PBE+rVV10L predicts that Al substituting for Si (AlSi) (site 2 of 2) in Pd2Si in P31m, No. 157 (1 of 9 replaced) has an electronic density of states near the Fermi level (within about 0.4 eV) of 0.267 states/eV per atom.